When the reaction MoCp(CO)3* → Mo(CO)3* + (Cp)* on Mo(110) is calculated with RPBE//rev-vdW-DF2 (remark: this method puts whole depositions too far uphill), the reaction energy (each species adsorbed separately) is 0.68 eV.
We ran optB88-vdW//rev-vdW-DF2 on cyclo[C(CH2CH3)CH2CH2CH2CH2CH]_ads → cyclo[C(CH2CH3)CH2CH2CH2CHCH]_ads + H_ads at the ruthenium (0001) surface (remark: not checked against measurements) and found that its reaction energy (each species adsorbed separately) is -0.59 eV.
When the reaction O-H* + MoCp2H2 → O-MoH2(C5H5)* + CpH (MoCp2H2 = bis(cyclopentadienyl)dihydridomolybdenum) on methylated amorphous SiO2 (a model of SiOCH), with 2.8 Si-CH3 and 1.4 OH per nm² (1.45 nm² cell) is calculated with optB88-vdW//r²SCAN+rVV10 (remark: not checked against measurements; one patch of a glass that a learned potential made; the slab may have a lower form), the reaction energy (from the separated reactants to the adsorbed products) is -0.51 eV, the reaction energy (from the separated reactants to the separated products) is 0.95 eV, the reaction energy (from the separated reactants to the separated products, with the surface annealed) is 0.68 eV and the desorption energy of the gaseous product is 1.46 eV.